Simulation summary

compound	space group	case	theory	result	experiment
tin monoxide (SnO)	Pmn21, No. 31	-	LDA	formation energy from the elements -1.29 eV/atom	SnO (romarchite, P4/nmm): formation enthalpy -285.8 kJ/mol
Ti3SrBa2O9	Pm, No. 6	-1.6% biaxial strain in the (001) plane	PBE	hole conductivity effective mass (directional harmonic mean) 1.374 m₀; ΔE vs. the undeformed cell 3.056 meV per atom; ⟨σ∥⟩ (tension positive) -2.291 GPa	-